Ge4SeS3 (P-1), interstitial As, an ordered alloy; r2SCAN+rVV10; d$_{min}$(As–Ge), q = +3: 2.45 angstrom; d$_{min}$(As–S), q = -1: 2.18 angstrom